{"compound": "Fe2CoNi", "space_group": "P-6m2", "method": "SevenNet-0 (machine-learned potential)", "energy of formation [eV/atom]": -0.02}